Crystal  Symmetry  System  Theory  CBM depth below vacuum [eV]  lab value
Cd₄TeSe₂S (102)  I-42m  Cd₄TeSe₂S-terminated, with Cd₄TeSe₂S beneath, from the bulk band edges  r2SCAN+rVV10  4.8  -
rock-salt PbSe (210)  Fm-3m  PbSe-terminated, with PbSe beneath, from the bulk band edges  r2SCAN+rVV10  4.0  PbSe (Fm-3m): electron affinity 4.2 eV
Sr2CrTaO6  Fm-3m  (100) surface, ending in Sr2O2 over CrTaO4, from the bulk band edges  r2SCAN+U  0.8  -
Mg₃ReH₇ (10-10)  P6₃/mmc  Mg₂H₃-terminated, with 4 H beneath, from the bulk band edges  r²SCAN  1.3  -
Ba₂(NO₃)(OH)₃ (10-11)  P-62m  terminated by a half-occupied layer of OH, with Ba beneath, from the bulk band edges  r²SCAN  1.9  -
YNiSb (100)  F-43m  Ni-terminated, with YSb beneath, from the bulk band edges  HSE  3.4  -
C₁₂H₁₀Eu₂O₁₆ (010)  P-1  O-terminated, with O and EuH beneath, from the bulk band edges  HSE  5.1  -
LuMoO₄Br (001)  P-1  O-terminated, with Br and Mo beneath, from the bulk band edges  HSE  5.8  -
MgO2  Pa-3  (110) surface, ending in O over Mg2O2, from the bulk band edges  HSE  0.9  -
C4H8Cl2NpO3  C2/c  (110) surface, ending in H (out of HC) over H, C, half a plane of H, half a plane of C, half a plane of H, C, O, C (out of HC) and O, from the bulk band edges  HSE  3.9  -
C14H20CoCuN4O12  P-1  (10-2) surface, ending in half a plane of H2O2 over H, from the bulk band edges  HSE  3.5  -
HfTi₂Ni₄Sb₄ (110)  I-42m  Ni-terminated, with Ti₂Sb₂ beneath, from the bulk band edges  HSE  3.8  -
TlZnPO₄ (100)  P2₁  Tl-terminated, with O beneath, from the bulk band edges  r²SCAN  2.3  -
Ge₄TeSe₃ (11-20)  R3m  terminated by a half-occupied layer of Ge₂Se₂, with Ge₂TeSe beneath, from the bulk band edges  r2SCAN+rVV10  4.3  -
K₄(H₆TeO₆)(P₄O₁₂)·2H₂O (001)  C2/c  H-terminated, with O, KHO (out of KH₂O₃) and OP beneath, from the bulk band edges  r²SCAN  2.5  -
Ag₂TeO₄ (10-2)  C2/c  O-terminated, with O, O and 2 O beneath, from the bulk band edges  r²SCAN  6.3  -
CdZn₂O₃ (33-1)  Cc  O-terminated, with CdZn₂O beneath, from the bulk band edges  HSE  5.0  -
Sc₃SbO₇ (001)  C222₁  terminated by 2 O, with ScSb beneath, from the bulk band edges  r²SCAN  2.6  -
Ba₃TaAs₃O (010)  Pnma  Ba-terminated, with As beneath, from the bulk band edges  r2SCAN+rVV10  2.0  -
K₂Sn(NH₂)₆ (11-20)  R-3  H-terminated, with H, H, N, H, H, 2 N and H beneath, from the bulk band edges  HSE  1.6  -
CsTaB2O6  Pmn21  (100) surface, ending in O over O and B, from the bulk band edges  HSE  3.8  -
Be2GeSiN4  I-4  (110) surface, ending in BeSiN2 over BeGeN2, from the bulk band edges  HSE  2.8  -
Sr₂Mn₂SnO₈ (100)  C2/m  Sr-terminated, with 4 O beneath, from the bulk band edges  HSE  0.2  -
TlIn3S5  C2/m  (100) surface, ending in TlS over In, from the bulk band edges  r²SCAN  4.1  -